First-principles data

According to DFT-HSE06, Ge-site Si in Pd₃PtGe₂ (No. 15) (on 1 of 8 sublattice sites) (remark: doubtful: it includes the strain energy of another functional's geometry) has a substitution energy of -0.47 eV.
At the DFT-HSE06 level, Sn substituting for In in InGa2AlAs4 (P-42m) (1 in 4) (remark: doubtful: it includes the strain energy of another functional's geometry) shows a substitution energy of 1.55 eV.
At the BEEF-vdW level, Sr-site Ba (3-fold site) in Sr₂Ag (No. 12) (on 1 of 24 sublattice sites) (remark: doubtful: it includes the strain energy of another functional's geometry) shows a substitution energy of 0.09 eV.
According to DFT-HSE06, Pt-site W in delafossite PtCoO₂ (on 1 of 7 sublattice sites) (remark: doubtful) has a substitution energy of 0.58 eV.
According to DFT-r2SCAN, Zn-site Cd in CuZnGaSe₃ (No. 8) (on 1 of 6 sublattice sites) has a substitution energy of 0.30 eV.
At the SevenNet-0 (machine-learned potential) level, Rh-site Au in NbRhSi (No. 62) (on 1 of 8 sublattice sites) shows a substitution energy of 1.68 eV.
According to SevenNet-0 (machine-learned potential), Sb-site Si in BaZn₂Sb₂ (No. 139) (on 1 of 10 sublattice sites) has a substitution energy of 0.80 eV.
At the r²SCAN+SOC level, B-site F in Ta₃B₂ (No. 127) (on 1 of 12 sublattice sites) (remark: doubtful: it includes the strain energy of another functional's geometry) shows a substitution energy of 0.97 eV.